First-principles data

An O atom (bonded to 1 Si at 1.63 Å and 1 Ti at 1.78 Å with an angle of 170°; bonded to the added Ti; 0.6 Å into the amorphous SiO2 from the interface) at Ti on Hf's site (charge 0; 0.4 Å into the amorphous HfO2 from the interface) in a stack of non-crystalline HfO2 layer over a non-crystalline SiO2 underlayer was studied in HSE06 (remark: one small model of the interface), where its ground-state IAO charge of O equals -0.80 e.

An O atom (bonded to 1 B at 1.37 Å and 1 Si at 1.65 Å with an angle of 131°; bonded to the added B; 2.0 Å into the amorphous SiO2 from the interface) at a Si dangling bond (backed by three O) with B in place of the Si (charge 0; 3.3 Å into the amorphous SiO2 from the interface) in a stack of SiO2 on (001)-oriented Si was studied in HSE06 (remark: one small model of the interface), where its ground-state IAO charge of O equals -0.70 e.

Within HSE06, an O atom (bonded to 3 Hf at 2.05 to 2.26 Å; 4.9 Å into the amorphous HfO2 from the SiO2/HfO2 interface nearest the channel's lower face) in a stack of HfO2/SiO2 on Si(001) (model 2) (remark: one small model of the interface) is found to have a ground-state IAO charge of O of -0.79 e.